DFT results

We ran optB88-vdW//rev-vdW-DF2 on the reaction cyclo[C(CH3)CH2CH2CHCH]* → MeCpH* + H* on Ru(0001) (MeCpH: 1-methylcyclopentadiene) (remark: the same calculation in rev-vdW-DF2 missed its lab check) and found that its activation energy (E$_a$) relative to the adsorbed reactant state is 0.44 eV.
We ran r²SCAN-D4//ωB97X-D3(BJ) on the gas-phase dissociative ionization e⁻ + TiF4(OMe2) → TiF4 + Me2O⁺ + 2 e⁻ (remark: not checked against measurements) and found that its thermodynamic energy threshold E$_{thr}$ at 0 K is 10.11 eV.
We ran RPBE + defect scattering theory on a $\mathrm{Cd_{Ta}}$ center in tantalum in Im$\bar{3}$m, cubic and found that its specific residual resistivity (dilute limit) is 5.38 μΩ cm per at.%.
We ran r²SCAN with HSE06 band edges + a polaron self-interaction correction on Ga on Si's site in HfSiO4 in I41/amd (remark: a charge may not be stable; this method missed its lab check on levels) and found that its ZPL (e⁻ capture at q = 0) is 6.05 eV, its relaxation energy E$_{rel}$ (electron capture, initial charge 0) is 1.23 eV, its ⟨ħω⟩ (e⁻ capture, initial q = 0) is 54 meV, its lower limit of the Huang-Rhys parameter for electron capture at q = 0 is 22.8, its classical energy barrier to non-radiative electron capture by the defect in charge state 0 is 4.70 eV and its emission bandwidth at room temperature for electron capture by a center of charge 0 is 0.69 eV.
When thermal ALD of WSi2 on Si-terminated tetragonal WSi2(112) from WOCl4, then SiH3N(CH3)2 (doses: 10 Pa for 2 s then 100 Pa for 10 s, with 5 s purges) is calculated with a mean-field microkinetic model on rev-vdW-DF2 (worse than guessing on published processes) (remark: this model missed its lab check; some by-products' volatility is assumed; saturation is unsure, as dense layers rebuild the surface; no growth of WSi2, with solid SiO2 favoured; that may be false, as this functional puts deposition too far uphill), the net Si atom uptake per ALD cycle at 100 °C is 0.00 atoms/nm², the net W atom uptake per ALD cycle at 100 °C is 0.00 atoms/nm², the net Si atom uptake per ALD cycle at 300 °C is 0.00 atoms/nm², the net W atom uptake per ALD cycle at 300 °C is 0.00 atoms/nm², the net Si atom uptake per ALD cycle at 400 °C is 0.00 atoms/nm² and the net W atom uptake per ALD cycle at 400 °C is 0.00 atoms/nm².
We ran r²SCAN+rVV10//rev-vdW-DF2 on the reaction COOH* → CO* + OH* on Al/Sc-terminated Al3Sc(111) (remark: the same calculation in rev-vdW-DF2 missed its lab check) and found that its activation energy (E$_a$) relative to the adsorbed reactant state is 0.64 eV.
We ran rev-vdW-DF2 on COH(a) → OH(a) + C(a), CoAl(110), Al/Co termination (remark: this method missed its lab check) and found that its activation energy (E$_a$) relative to the adsorbed reactant state is 0.97 eV.
When H interstitial at the (111) intrinsic stacking fault in zinc selenide in F$\bar{4}$3m, cubic (charge +1) is calculated with PBEsol on r²SCAN geometries (remark: not checked against measurements), the minimum segregation energy over sites in the planar fault, for the side of the polar fault on which the defect has the lower energy, negative if bound to the fault is -0.048 eV.
When N at the coincidence interface of Mo(110) with N-terminated WC-type TaN(0001) (one solute atom per 1.05 nm², matched at 15:14 surface cells, rotated by 0.4°, TaN strained by 1.4% and -0.7%) is calculated with DFT (r2SCAN) (remark: not checked against measurements; an idealized interface, with no sites tried inside the TaN), the energy change on moving the solute from an interstitial site in bulk Mo to the most stable segregation site is -2.15 eV.
We ran HISS on a near-interface Ge dangling bond with two Si and one Ge back-bonds at SiO$_2$ on strain-relaxed Si$_{0.25}$Ge$_{0.75}$(001) (0.9 Å into the Si0.25Ge0.75 from interface 1, total charge +1, reaction: Ge-H + H in a bond of the channel → bare Ge + H2) (remark: one path at one site in one model; the same calculation in HSE06 missed its lab check) and found that its initial state (IS) energy with the zero set at the noninteracting neutral dangling bond, gas-phase H$_2$ and Si$_{0.25}$Ge$_{0.75}$ valence-band-edge hole is -0.51 eV, its transition state energy (E$_{TS}$) with respect to the isolated neutral DB, gaseous H$_2$ and a hole at the Si$_{0.25}$Ge$_{0.75}$ valence band edge is 0.88 eV and its energy of the final state with respect to the bare neutral dangling bond, a free H$_2$ molecule and a hole at the Si$_{0.25}$Ge$_{0.75}$ valence band maximum is 0.25 eV.
We ran HSE06//r²SCAN+rVV10 on originally adsorbate-free amorphous InGaZnO$_4$ following an uptake of 1.7 HF per nm² (1.16 nm² cell) (remark: a rebuilt layer, which a real surface needn't reach; one patch of a glass that a learned potential made) and found that its valence band maximum of the slab's upper half relative to vacuum is -7.58 eV and its E$_{LUMO}$ − E$_{vac}$ for the upper half of the slab is -4.45 eV.
We ran scalar-relativistic r²SCAN on an isolated neutral V–Zr atom pair (lowest electronic state found, spin-unrestricted) and found that its difference between the numbers of majority- and minority-spin electrons at 0.6 Å is 1, its difference between the numbers of majority- and minority-spin electrons at 0.7 Å is 1, its difference between the numbers of majority- and minority-spin electrons at 0.8 Å is 1, its difference between the numbers of majority- and minority-spin electrons at 0.9 Å is 1, its difference between the numbers of majority- and minority-spin electrons at 1 Å is 1 and its difference between the numbers of majority- and minority-spin electrons at 1.1 Å is 1.
When substitutional Mn at the Ir site of the Σ5 (310)[001] symmetric tilt grain boundary in CsCl-type IrAl (one solute atom per 0.85 nm²) is calculated with DFT-PBEsol (remark: not checked against measurements), the free-surface minus interface segregation energy per solute atom (Rice-Wang, negative = embrittling), with the most stable site on either fracture surface is -0.49 eV.
When Cu (fcc) sigma-9 (221)[1$\bar{1}$0] symmetric tilt boundary containing Ru (one solute atom per 0.77 nm²) is calculated with RPBE (remark: only its sign in r2SCAN was checked against measurements), the free-surface minus interface segregation energy per solute atom (Rice-Wang, negative = embrittling), with the most stable site on either fracture surface is 0.06 eV.
When H2O adsorbed on a full inhibitor layer of aniline (bound by aniline + OH* → C6H6N* + H2O; 3.9 per nm²) on a-Ta$_2$O$_5$ with a surface OH coverage of 4.7 per nm² (1.27 nm² cell, gas at 10 Pa) is calculated with transition-state theory on rev-vdW-DF2//r²SCAN+rVV10 (remark: r2SCAN+rVV10 missed its lab check on layers' densities and losses; one patch of a glass that a learned potential made; the slab has a lower form), the log10 of the equilibrium fractional coverage by the intact molecule at 250 °C, ignoring reactions is -4.8.
We ran PBEsol + Boltzmann transport with a constant mean free path on Mg$_3$Pt in P6$_3$/mmc, hexagonal (r2SCAN structure) (remark: not checked against measurements) and found that its transverse ordinary magnetoresistance Δρ/ρ$_0$ (three-axis mean, B × mean free path = 100 T·nm) is 1.8 %, its transverse ordinary magnetoresistance Δρ/ρ$_0$ (three-axis mean, B × mean free path = 1000 T·nm) is 37 %, its longitudinal orbital magnetoresistance Δρ/ρ at Bℓ = 100 T nm, averaged over three axes is 0.82 % and its longitudinal orbital magnetoresistance Δρ/ρ at Bℓ = 1000 T nm, averaged over three axes is 16 %.